Computed values

diffusion of the Ni vacancy along the (011) twin boundary in MnP-type NiSi / DFT (PBEsol) (remark: not checked against measurements) / energy of the defect at the boundary minus that of the same defect in bulk NiSi -0.25 eV